Task: estimate the rev-vdW-DF2 result for the surface step H2* + Br* → HBr* + H* over Si-terminated TaSi2(10-12) (remark: not checked against measurements).
Answer: surface reaction energy ΔE, each adsorbate in its own cell 0.90 eV

Q: What does RPBE//r²SCAN+rVV10 give for the etch step (*N)2SiF2 + H2O(g) → (*N)SiF2(OH) + *NH (H2O breaking the Si-N back bond; once the site has reacted with 1 HF; the site also has a dative bond to *NH2) on β-Si3N4 (0001) slab with 6.0 surface NH2 and 6.0 surface NH per square nanometer (1.50 nm² supercell) (remark: not checked against measurements; other bonds change too)?
A: The reaction energy ΔE = E(product) − E(separated reactants), most favorable site found is -0.98 eV.